Formula; Space group; System; Theory; Remark; Formation energy [eV]
Zn4SnGeO8; C2/m; neutral oxygen vacancy (next to 1 Sn and 3 Zn), supercell size: 28 atoms, reference: pure elements; GGA-PBEsol; -; 3.6
Pd5HgSe; P4/mmm; neutral Pd vacancy (12-fold site), 28-atom cell, from the pure elements; HSE06 hybrid DFT; doubtful: it includes the strain energy of another functional's geometry; 1.4
In2Al2AsSb3; Cm; neutral arsenic antisite on the indium site (site 1 of 4), supercell size: 48 atoms, reference: pure elements; GGA-PBEsol; doubtful: it relaxed to a cell whose proportions differ from the given one's by over 8%; 1.1
MgHgSe2; I-42d; neutral mercury antisite on the magnesium site, supercell size: 32 atoms, reference: pure elements; MS0; doubtful: it includes the strain energy of another functional's geometry; 2.4
CaPt7Sb2P2; I4/mmm; neutral phosphorus vacancy, supercell size: 24 atoms, reference: pure elements; PET-OMat-S (machine-learned potential); -; 3.1
CoNi7; P-6m2; neutral nickel vacancy (site 2 of 3), in the nickel-rich limit, using a cell of 24 atoms; MACE-MPA-0 (machine-learned potential); -; 1.5
LiTi3O6; R3; neutral titanium vacancy (site 3 of 3), supercell size: 40 atoms, reference: pure elements; GGA-PBEsol; -; 3.2
SrRh4Ga6; P-6m2; neutral gallium self-interstitial, supercell size: 33 atoms, reference: pure elements; GGA-PBEsol; doubtful; 1.8
La2Ni4InGa3; P-4m2; neutral lanthanum antisite on the gallium site (4-fold site), supercell size: 30 atoms, reference: pure elements; PET-OMat-S (machine-learned potential); -; 0.8
Mg3CdZn4S8; P3m1; neutral magnesium vacancy (site 2 of 3), supercell size: 64 atoms, reference: pure elements; PET-OMat-S (machine-learned potential); -; 5.0
CaB2NbO6; R-3; neutral calcium vacancy, supercell size: 40 atoms, reference: pure elements; GGA-PBEsol; -; 3.0
KLuW2O8; C2/c; neutral Lu vacancy, 48-atom cell, from the pure elements; GGA-PBEsol; -; 14.8
Sn2Pt3S3Se7; P3m1; neutral Se vacancy (site 3 of 7), 45-atom cell, from the pure elements; PET-MAD-S 1.6 (machine-learned potential); doubtful: it includes the strain energy of another functional's geometry; 1.4
Ga2B5N6As; Cm; neutral nitrogen vacancy (site 4 of 6), supercell size: 42 atoms, reference: pure elements; MS1; doubtful: it includes the strain energy of another functional's geometry; 2.0
GaAl2P2As; Cm; neutral Cu interstitial, 36-atom cell, from the pure elements; HSE06 hybrid DFT; doubtful: it includes the strain energy of another functional's geometry; 2.1
Ti3Cu2Al; P4/mmm; neutral H interstitial, 24-atom cell, from the pure elements; r2SCAN meta-GGA; -; -0.3
InGa2AlP4; P1; neutral Ga vacancy (site 2 of 2), 48-atom cell, from the pure elements; PET-MAD-S 1.6 (machine-learned potential); -; 4.5
Sc4PdNi2Ag; R-3m; neutral nickel vacancy, supercell size: 32 atoms, reference: pure elements; MACE-MPA-0 (machine-learned potential); -; 1.4
Nb3Ni2; I4/mmm; neutral Nb vacancy (14-fold site), 25-atom cell, Nb-rich; GGA-PBEsol; -; 2.7
Nb2Se9; C2/c; neutral selenium vacancy (site 2 of 5), in the selenium-rich limit, using a cell of 44 atoms; vdW-DF; doubtful: it includes the strain energy of another functional's geometry; 0.2
BaSr15; P4/mmm; neutral strontium vacancy (site 6 of 7), in the strontium-rich limit, using a cell of 32 atoms; PET-OMAD-S (machine-learned potential); -; 0.9
AgCuZn2; I-4m2; neutral silver antisite on the zinc site (site 1 of 2), supercell size: 36 atoms, reference: pure elements; PET-OMat-S (machine-learned potential); -; 0.2
Hf3Pd2Al7; C2/m; neutral palladium antisite on the hafnium site (20-fold site), supercell size: 36 atoms, reference: pure elements; OFR2; doubtful: it includes the strain energy of another functional's geometry; 1.8
Au5AgSb; P4/mmm; neutral antimony vacancy, supercell size: 28 atoms, reference: pure elements; GGA-PBEsol; -; 1.3
LaZnAl; Pnma; neutral aluminum vacancy, supercell size: 24 atoms, reference: pure elements; GGA-PBEsol; -; 1.8
Nb3WSi2C6; P3m1; neutral carbon vacancy (site 5 of 6), supercell size: 36 atoms, reference: pure elements; PET-MAD-S 1.6 (machine-learned potential); -; 1.4
Nb4NiInC2; P-6m2; neutral oxygen interstitial, supercell size: 32 atoms, reference: pure elements; HSE06 hybrid DFT; doubtful: it includes the strain energy of another functional's geometry; -0.9
Pb2SnS2Te; P3m1; neutral sulfur self-interstitial, supercell size: 36 atoms, reference: pure elements; HSE06 hybrid DFT; doubtful: the cell's symmetry or starting geometry may have kept it from a lower structure; 0.6
Sr2In3; Fdd2; neutral indium vacancy (10-fold site), in the indium-rich limit, using a cell of 30 atoms; optB88-vdW; doubtful: it includes the strain energy of another functional's geometry; 1.0
La3CdAlS7; P63; neutral Li interstitial, 24-atom cell, from the pure elements; r2SCAN+SOC; doubtful: it includes the strain energy of another functional's geometry; 0.2
VW3N4; Pmm2; neutral C interstitial, 32-atom cell, from the pure elements; GGA-PBEsol; -; 3.9
HfZr4TiN6; Pm; neutral nitrogen vacancy (next to 2 Hf, 1 Ti and 3 Zr), supercell size: 24 atoms, reference: pure elements; GGA-PBEsol; -; 3.3